DFT results

crystal, symmetry, system, method, remark, result
Cd3Zn2SeTe4, R3m, -, DFT (PBEsol), -, V/N 30.4 Å3/atom
La2Pd4Ge3Si, P-4m2, "neutral Ge vacancy (5-fold site), 30 atoms per supercell, pure elements as reference", optB88-vdW, doubtful: it includes the strain energy of another functional's geometry, formation energy E_f 2.26 eV
HfIr6Ga5, Immm, "neutral H in an interstitial position, 24-atom simulation cell", HISS, -, D(E) averaged from about 0.4 eV below to about 0.4 eV above EF 0.185 states/eV per atom
Ba4PtO6, R-3c, "Rh incorporated on the Pt sublattice, 1-in-4 replacement", DFT (r2SCAN), -, total magnetic moment per cell 1 Bohr magnetons; highest spin moment of any atom 0.515 Bohr magnetons
CaMgAgGa, F-43m, "(110) surface, 12.2 Å film", DFT (r2SCAN), -, surface energy γ 0.75 J m⁻²
Y2Mn2Ga2B, C2/m, -, DFT (r2SCAN), -, lattice parameter along the a axis 10.43 Å; lattice parameter b 3.752 Å; c-axis lattice parameter 7.099 Å; density 6.240 g/cm³; mean distance to the closest neighbouring atom 2.287 Å; β (conventional cell) 123.0 °
Ca2PdAu3In2, P3m1, "neutral Au vacancy (next to 3 Au, 4 Ca, 3 In and 1 Pd), 32-atom cell", DFT (PBEsol), -, D(E) averaged from about 0.4 eV below to about 0.4 eV above EF 0.450 states/eV per atom
Pd5Au(010) surface, C2/m, 8.3 Å slab, optB88-vdW, -, electron work function 4.92 eV
Zn15CdS10Te6, Cm, close dopant pair, hybrid DFT (HSE06), -, minimum Cd–Cd separation 3.941 Å
Mn3Al3Si2Ge, Fmm2, -, DFT (PBEsol), doubtful, direction-averaged hole mass mh (harmonic mean) 1.044 m0
CsPbCl2Br, P4/mbm, -, DFT (PBEsol), -, E_f -1.52 eV per atom
Ca4IrO6, R-3c, "Cd incorporated on the Ir sublattice, 1-in-4 replacement", hybrid DFT (HSE06), -, computed largest Eg near the Fermi energy 1.850 eV; computed highest occupied to lowest unoccupied eigenvalue gap 0.278 eV; total magnetic moment per cell 5 Bohr magnetons; highest spin moment of any atom 1.202 Bohr magnetons
RuTlF6(11-20) surface, R-3m, 3.9 Å slab, hybrid DFT (HSE06), -, mean distance to the closest neighbouring atom 1.984 Å; vertical distance between the film's topmost and bottommost nuclei 2.581 Å; shortest interatomic distance 1.855 Å
HfSn2Se6, P-31m, "sheet, 1 layer", r2SCAN+D3(BJ), -, computed electronic band gap 0.71 eV
PtGaSi(101) surface, P4/nmm, 10.1 Å slab, DFT (LDA), -, computed electronic band gap 0.00 eV
MgLaPt, P31m, "neutral C interstitial, 27-atom cell, from the pure elements", r2SCAN+SOC, doubtful: it includes the strain energy of another functional's geometry, formation energy E_f 1.12 eV